Simulation summary

Pd$_{5}$MgAs [P4/mmm] was studied in r²SCAN, where its colour CIELAB (L*) equals 82, its colour CIELAB (a*) equals 2, its colour CIELAB (b*) equals 3 and its colour CIELAB (C*) equals 4. Within r²SCAN, AlAu$_{4}$ [Cmmm] is found to have a colour CIELAB (L*) of 91, a colour CIELAB (a*) of -3, a colour CIELAB (b*) of 8 and a colour CIELAB (C*) of 9. Within r²SCAN, Sn$_{6}$V$_{6}$Nb [P6/mmm] is found to have a colour CIELAB (L*) of 76, a colour CIELAB (a*) of -1, a colour CIELAB (b*) of 4 and a colour CIELAB (C*) of 4. Within r²SCAN, Y2AgSn3 [Fmmm] is found to have a colour CIELAB (L*) of 82, a colour CIELAB (a*) of 1, a colour CIELAB (b*) of 4 and a colour CIELAB (C*) of 4.